DFT results

We ran DFT (r2SCAN) on Ti3PtC (Cmcm) (face: (1 3 0), rich: C) and found that its surface energy of the most stable (130) termination in the C-rich limit is 2.00 J m-2 and its (130) work function (most stable termination, C-rich limit) is 4.20 eV.